Simulation summary

| formula | space group | functional | calculated band gap [eV] |
|---|---|---|---|
| orthorhombic LuB3O6 | Ibam | r²SCAN | 5.63 |